- BKN₂Na₂ in I4/mmm: r2SCAN+rVV10 net magnetization 0.00 Bohr magnetons per atom